DFT results

formula; space group; system; functional; remark; total spin moment per cell [μB]; maximum site-projected spin moment [μB]
chalcopyrite copper gallium selenide; -; Ni dopant on a Cu site (Ni_Cu), 1 out of 8; DFT-PBE; -; 1.074; 0.705
GaAlN2; R-3m; neutral native N interstitial (N_i), supercell of 32 atoms; DFT-PBE; -; 0.990; 0.245
Ge3Si3N8; P-6; neutral N vacancy defect (Vac_N) (next to 2 Ge and 1 Si), supercell of 28 atoms; r2SCAN+D3(BJ); doubtful; 0.333; 0.081
Cu2ScAlO4; P2/m; neutral native O interstitial (O_i), supercell of 32 atoms; DFT-PBEsol; -; 2; 0.386